First-principles data

PBEsol run on SnGeSi [Pmm2], -0.75% uniaxial strain along [001] finished: electronic density of states near the Fermi level (within about 0.4 eV) = 0.108 states/eV per atom, E_strain = 0.264 meV atom⁻¹, applied uniaxial stress (σ > 0 for tension) = -0.498 GPa
TPSS run on Pt6MgSrO8 [Pm-3] (remark: doubtful) finished: electronic density of states near the Fermi level (within about 0.4 eV) = 0.222 states/eV per atom
PBE+D3(BJ) run on ReMo3S8 [Imm2], -1.5% biaxial strain in the (010) plane finished: electronic density of states near the Fermi level (within about 0.4 eV) = 0.230 states/eV per atom, E_strain = 5.882 meV atom⁻¹, mean in-plane stress (negative in compression) = -3.650 GPa
PBEsol+D3(BJ) run on Ag2MgSiTe4 [Ama2] (remark: doubtful) finished: electronic density of states near the Fermi level (within about 0.4 eV) = 0.318 states/eV per atom
BLYP run on Ti3CN2 [C2/m] finished: electronic density of states near the Fermi level (within about 0.4 eV) = 0.363 states/eV per atom
vdW-DF2 run on Al2GaSb3 [P-3m1] finished: electronic density of states near the Fermi level (within about 0.4 eV) = 0.605 states/eV per atom
PBEsol run on ZrVO4 [Pmc21], no spin finished: electronic density of states near the Fermi level (within about 0.4 eV) = 0.403 states/eV per atom, ΔE with respect to the FM-initialized state = 105.1 meV per V atom
WC run on AlV4Se8 [F-43m], on the lattice of V4AlS8 finished: electronic density of states near the Fermi level (within about 0.4 eV) = 0.686 states/eV per atom, largest local spin magnetic moment μ_spin = 0.000 Bohr magnetons
PBEsol run on MnFeNi2 [P4/mmm] finished: electronic density of states near the Fermi level (within about 0.4 eV) = 0.972 states/eV per atom, largest local spin magnetic moment μ_spin = 2.741 Bohr magnetons
r2SCAN run on Sn8C7Ge [P3m1], +1.6% biaxial strain in the (0001) plane finished: electronic density of states near the Fermi level (within about 0.4 eV) = 0.104 states/eV per atom
optB88-vdW run on Ni2Hf3Si3 [Cmcm] finished: electronic density of states near the Fermi level (within about 0.4 eV) = 0.473 states/eV per atom
PBE run on ordered Mo5Ge1.5Si1.5 [Fmm2], -2.4% uniaxial strain along [100], other dimensions held finished: electronic density of states near the Fermi level (within about 0.4 eV) = 0.663 states/eV per atom, E_strain = 10.83 meV atom⁻¹, applied uniaxial stress (σ > 0 for tension) = -9.858 GPa
r2SCAN run on Bi6GaIn5 [P-4m2] (remark: doubtful) finished: electronic density of states near the Fermi level (within about 0.4 eV) = 0.238 states/eV per atom
GFN1-xTB (tight binding) run on Ge6Si5C [P3m1] finished: electronic density of states near the Fermi level (within about 0.4 eV) = 0.147 states/eV per atom
rev-vdW-DF2 run on MoWP2I2 [Pmc2_1], -3% biaxial strain in the (010) plane finished: electronic density of states near the Fermi level (within about 0.4 eV) = 0.566 states/eV per atom, E_strain = 20.43 meV atom⁻¹, mean in-plane stress (negative in compression) = -5.206 GPa
LDA run on ordered CrSe0.5Te0.5 [Amm2], -2.25% biaxial strain in the (100) plane, other dimensions held finished: electronic density of states near the Fermi level (within about 0.4 eV) = 0.685 states/eV per atom, largest local spin magnetic moment μ_spin = 3.518 Bohr magnetons
LDA run on Al5Ru [R-3c] finished: electronic density of states near the Fermi level (within about 0.4 eV) = 0.450 states/eV per atom
PBEsol run on W2GeSiO8 [P3m1], on the lattice of Hf2GeSiO8 (remark: doubtful) finished: electronic density of states near the Fermi level (within about 0.4 eV) = 0.324 states/eV per atom
r2SCAN run on Ti4VZr3Si8 [Pmm2] finished: electronic density of states near the Fermi level (within about 0.4 eV) = 0.499 states/eV per atom
WC run on Si6O [P-31c] finished: electronic density of states near the Fermi level (within about 0.4 eV) = 0.343 states/eV per atom
PBE run on Ni4CoSi10 [I4/mmm], -2% biaxial strain in the (001) plane finished: electronic density of states near the Fermi level (within about 0.4 eV) = 0.245 states/eV per atom, E_strain = 4.181 meV atom⁻¹, mean in-plane stress (negative in compression) = -2.761 GPa
PBEsol run on NbTiCrN3 [P-3m1], P-3m1 order with 33% unlike pairs (remark: doubtful) finished: electronic density of states near the Fermi level (within about 0.4 eV) = 0.445 states/eV per atom, largest local spin magnetic moment μ_spin = 2.269 Bohr magnetons, relative energy E_rel (reference: P3m1 ordering) = -1.048 meV atom⁻¹
PBE run on NbCrS4 [Cmmm], no spin finished: electronic density of states near the Fermi level (within about 0.4 eV) = 0.820 states/eV per atom
PBEsol run on Rb2Cs2NBr [Pm], on the lattice of Cs2Rb2NCl (remark: doubtful) finished: electronic density of states near the Fermi level (within about 0.4 eV) = 0.246 states/eV per atom